Computed values

According to DD-PBE0 on HSE06 geometries, a germanium substitutional on aluminum (Ge(Al)) in corundum (Al2O3) (charge -2, spin 1/2, about C3 symmetry, nucleus: Al with 6 O at 1.84 to 2.00 Å, 4.52 Å from the atom with the most spin, mean of 3 alike) (remark: this charge is never the stable one; the isotropic part lacks core polarization) has an a_iso(²⁷Al) of 5.38 MHz and a b(²⁷Al) = (A_∥ − A_iso)/2 of 0.56 MHz.